Simulation summary

O12SeW3 (C2) / HSE06 hybrid DFT (remark: doubtful: it includes the strain energy of another functional's geometry) / mixing energy relative to SeO3 and WO3 in the P6322 structure: -1.190 meV per atom